{"formula": "aqueous [SbOCl(OH)4]²⁻", "case": "octahedral, singlet", "xc": "ωB97M-V/SMD//B3LYP-D4 with no outer waters", "WBI(Sb–Cl)": 0.42, "Wiberg index of the antimony–oxo bond": 0.90, "minimum Sb–OH Wiberg bond order": 0.52, "largest Wiberg index between antimony and any coordinated OH⁻": 0.55}
{"formula": "[SbCl(OH)₂](aq)", "case": "trigonal pyramidal, S = 0", "xc": "ωB97M-V/SMD//B3LYP-D4 with no outer waters", "WBI(Sb–Cl)": 0.71, "Wiberg bond index (WBI) between Sb and the hydroxo ligand": 0.74}